Calculated properties

1. NiAsSe (space group P2₁3), neutral point defect Se_Ni, 24-atom supercell, elemental reference states: PBE defect formation enthalpy ΔHf 1.98 eV
2. weberite-type AlNiNa₂F₇, neutral point defect V_Al, 44-atom supercell, elemental reference states: r²SCAN (remark: doubtful: it includes the strain energy of another functional's geometry) defect formation enthalpy ΔHf 14.59 eV
3. hafnium tantalum nitride (HfTaN₂) (space group Amm2), neutral point defect V_Hf (site 1 of 2), 36-atom supercell, elemental reference states: PBEsol (remark: doubtful) defect formation enthalpy ΔHf 2.72 eV
4. MnGa₄ intermetallic (space group Im3̄m), neutral point defect Mn_Ga, supercell of 30 atoms, under gallium-rich conditions: r²SCAN (remark: doubtful: it includes the strain energy of another functional's geometry) defect formation enthalpy ΔHf 2.00 eV
5. ordered Sn₀.₅Ge₀.₂₅Si₀.₂₅ (space group R3m), neutral point defect V_Ge, 28-atom supercell, elemental reference states: SCAN (remark: doubtful: it includes the strain energy of another functional's geometry) defect formation enthalpy ΔHf 0.46 eV
6. marcasite FeS₂, neutral point defect Hᵢ, supercell of 24 atoms, under sulfur-rich conditions: MACE-MPA-0+D3(BJ) (machine-learned potential) defect formation enthalpy ΔHf 1.20 eV
7. hcp Pd, neutral point defect Cᵢ, 36-atom supercell, elemental reference states: TPSS (remark: doubtful: it includes the strain energy of another functional's geometry) defect formation enthalpy ΔHf 0.68 eV
8. alpha-Ga₄GeO₈ (space group C2/m), neutral point defect V_Ga (6-fold site), 26-atom supercell, elemental reference states: PBEsol defect formation enthalpy ΔHf 10.00 eV